Calculated properties

With r2SCAN+rVV10, we obtain for the etch step (*As)2(*AsCl)GaCl → the surface without it + GaCl(g) (GaCl leaving; once the site has reacted with 1 Cl2) on pristine GaAs(110) (lateral cell size: 1.35 nm²) (remark: a structure isn't fully relaxed; it's only for a move to another site; its k-points omit Γ, so the gap may be too wide; the saddle may be that of another motion) a calculated gap of the thin slab with its surface states (at the transition state) of 0.14 eV.
Calculations on a Si atom (in F2Si; bonded to 2 F, and to Cl and Si of the surface) of reacted SiF2 (turned into ClF2Si (with Cl from the slab, on Si)) on chlorine-passivated Si(100)-2×1 surface with a single Cl on every dimer atom (θ = 0.85 nm⁻²) with r2SCAN on r2SCAN+rVV10 geometries (remark: other products may be lower) yield a Bader charge of Si (ground state) of 2.21 e, a Bader charge of Si (with the core hole, counting its charge) of 1.93 e and an adsorbate's gain of Bader electrons with the core hole (which overstates the charge transfer) of 1.06.